Computed values

Ta3AsP2 (No. 187) / r²SCAN+SOC / E_f: -0.89 eV per atom
La2OsPd (No. 38) / PBEsol (remark: doubtful: it relaxed to a cell whose proportions differ from the given one's by over 8%) / E_f: -0.27 eV per atom
TiV2N (No. 129) / PBEsol / E_f: -0.99 eV per atom
Ti3HfCN3 (No. 107) / r²SCAN+D3(BJ) / E_f: -1.79 eV per atom
Cs3KAu2AsP (No. 6) / PBEsol+D3(BJ) / E_f: -0.47 eV per atom
CoTe5 (No. 10) / r²SCAN (remark: doubtful) / E_f: 0.08 eV per atom
B2 NiAl (No. 221) / LDA / E_f: -0.69 eV per atom; vs measured: formation enthalpy = -28.3 kcal/mol, or -0.614 eV/atom (CsCl type, 298 K)
Zr5Zn (No. 189) / r²SCAN / E_f: -0.02 eV per atom
Mg6PbO8 (No. 225) / r²SCAN+rVV10 / E_f: -2.52 eV per atom
K4Na3LiS2Se2 (No. 42) / PET-OMAD-S (machine-learned potential) / E_f: -1.11 eV per atom
Ba2SrAl2As4 (No. 12) / LDA / E_f: -0.99 eV per atom
PdPt5Ag2 (No. 10) / PET-OMAD-S (machine-learned potential) / E_f: -0.01 eV per atom
HfZn2 (No. 191) / HSE06 (remark: doubtful: it includes the strain energy of another functional's geometry) / E_f: -0.22 eV per atom
Lu2AuO2 (No. 139) / r²SCAN / E_f: -2.82 eV per atom
LaSbO4 (No. 88) / PBEsol / E_f: -2.36 eV per atom
Ti2WIn (No. 123) / vdW-DF3-opt2 / E_f: -0.19 eV per atom